At the LAK level, hexagonal Sn2ZnN (space group P6_3/mmc, no. 194) (remark: doubtful) shows a density of states N(E) averaged over approximately EF ± 0.2 eV of 0.364 states/eV per atom.
According to MN15-L, monoclinic Au3AsSSe3 (space group Cm, no. 8) has a density of states N(E) averaged over approximately EF ± 0.2 eV of 0.300 states/eV per atom.
At the GGA-PBEsol level, LuAuAg (space group I4mm) shows a density of states N(E) averaged over approximately EF ± 0.2 eV of 0.326 states/eV per atom, an average Fermi velocity of 6.839 10⁵ m/s, an arithmetic mean of the Voigt and Reuss shear moduli of 45.32 GPa, an aggregate Young's modulus Y (VRH) of 119.8 GPa, a stiffness matrix element C11 of 138.7 GPa and a stiffness matrix element C12 of 102.7 GPa.
At the MGGAC level, LuOs2Ge2 (space group I4/mmm) shows a density of states N(E) averaged over approximately EF ± 0.2 eV of 0.640 states/eV per atom.